Relaxed structures from a DFT study of F on C's site in SiC (P63mc)

They can include metastable forms and reference structures, such as a clean host or a free molecule. Learned potentials proposed many of the starting structures, and made any amorphous part.

A periodic cell (C47FSi48, atomic moments summing to 0.3 μB), relaxed in r2SCAN with forces of up to 0.45 eV/Å left:
96
Lattice="0 0 10.0772 9.2335 5.3309 0 0 10.6619 0" pbc="T T T"
Si 6.144 5.323 0.011
Si 9.228 5.355 0.002
Si 1.531 8.002 0.016
Si 4.615 7.996 0.01
Si 7.713 7.978 0.001
Si 3.075 10.658 0.001
Si 6.158 10.651 0.016
Si 9.229 10.66 0.001
Si 7.694 13.325 0.011
C 1.623 2.713 1.822
C 3.09 5.348 1.881
C 6.152 5.327 1.897
C 1.535 8.006 1.907
C 4.614 7.996 1.894
C 7.666 8.005 1.9
C 3.073 10.66 1.897
C 6.162 10.652 1.906
C 9.231 10.657 1.897
C 4.638 13.327 1.882
C 7.694 13.323 1.894
C 9.227 15.962 1.9
Si 0.043 1.801 2.043
Si 4.613 4.439 2.518
Si 1.56 4.462 2.497
Si 3.073 7.123 2.521
Si 6.14 7.101 2.532
Si 1.522 9.784 2.547
Si 4.616 9.767 2.526
Si 7.696 9.752 2.547
Si 3.106 12.446 2.498
Si 6.166 12.425 2.522
Si 9.229 12.44 2.526
Si 7.681 15.094 2.532
F 0.582 2.118 4.015
C 4.592 4.427 4.414
C 1.573 4.499 4.402
C 6.073 7.07 4.42
C 3.047 7.151 4.418
C 7.722 9.66 4.444
C 4.598 9.766 4.42
C 1.455 9.852 4.444
C 3.143 12.438 4.402
C 6.176 12.389 4.418
C 9.219 12.425 4.421
C 7.622 15.05 4.42
Si 1.771 2.799 5.039
Si 6.113 5.305 5.045
Si 3.088 5.381 5.041
Si 9.228 10.64 5.046
Si 3.057 10.666 5.045
Si 4.665 13.31 5.04
Si 9.044 5.353 5.13
Si 7.62 7.82 5.13
Si 1.495 8.032 5.051
Si 4.582 8.003 5.05
Si 6.164 10.606 5.051
Si 7.684 13.293 5.05
C 1.523 2.655 6.872
C 3.072 5.339 6.924
C 6.139 5.32 6.933
C 1.524 7.999 6.936
C 4.603 7.996 6.938
C 6.151 10.646 6.936
C 3.072 10.658 6.926
C 9.228 10.658 6.926
C 4.621 13.317 6.924
C 7.688 13.313 6.938
C 7.663 7.981 6.989
C 9.206 15.971 6.989
Si 3.091 3.56 7.545
Si 9.214 8.885 7.544
Si 1.53 11.531 7.544
Si 1.531 6.221 7.565
Si 4.612 6.221 7.57
Si 7.671 6.204 7.598
Si 3.065 8.882 7.569
Si 6.137 8.882 7.589
Si 4.615 11.541 7.565
Si 7.687 11.538 7.57
Si 6.155 14.208 7.57
Si 9.222 14.199 7.589
C 0.001 3.566 9.428
C 3.083 3.556 9.423
C 1.551 11.543 9.428
C 1.536 6.224 9.461
C 4.613 6.221 9.459
C 7.668 6.203 9.467
C 3.074 8.881 9.463
C 6.154 8.88 9.472
C 4.62 11.543 9.461
C 7.691 11.547 9.463
C 6.156 14.21 9.46
C 9.229 14.215 9.473
Si 1.534 2.662 10.033
Si 3.075 5.332 10.07
Si 4.617 13.323 10.07
